Calculated properties

B2GP-PLYP-D3(BJ)//ωB97X-D3(BJ) run on gas-phase dissociative ionization e⁻ + Hf(tBu)(OMe)3 → Hf(OMe)3⁺ + tBu + 2 e⁻ (remark: not checked against measurements) finished: thermodynamic threshold energy at 0 K = 8.85 eV
ωB97M-V//ωB97X-D3(BJ) run on gas-phase dissociative electron attachment e⁻ + Ti(SiH3)(OMe)3 → Ti(OMe)3⁻ + SiH3 (remark: not checked against measurements) finished: thermodynamic threshold energy at 0 K = 1.91 eV